## Nb2 Se4 Sr1 (010) (No. 19)
r2SCAN results
ionization potential: 1.5 eV